Si0.5Ge0.5(100)-(2×1), with one Cl on each dimer atom versus amorphous SiO2 with 4.1 OH per nm², initial uptake of methylsilane with no inhibitor, under 10 Pa of precursor by transition-state theory on ωB97M-V//r²SCAN+rVV10 (no better than guessing on published processes) (remark: r2SCAN+rVV10 missed its lab check on sticking probabilities; first steps on ideal surfaces, not a film's selectivity; one patch of a glass that a learned potential made; the limits are for a further step that takes 1 s or no time; the slab has a lower form; this approach missed its lab check on selectivity) => lower limit of the log10 uptake rate ratio (Cl-terminated SiGe to SiO2) at 400 °C -6.4, lower limit of the log10 uptake rate ratio (Cl-terminated SiGe to SiO2) at 500 °C -7.2, lower limit of the log10 uptake rate ratio (Cl-terminated SiGe to SiO2) at 600 °C -7.9, upper limit of log10 uptake-rate selectivity for Cl-terminated SiGe over SiO2 at 400 °C 1.6, upper limit of log10 uptake-rate selectivity for Cl-terminated SiGe over SiO2 at 500 °C 1.5, upper limit of log10 uptake-rate selectivity for Cl-terminated SiGe over SiO2 at 600 °C 1.4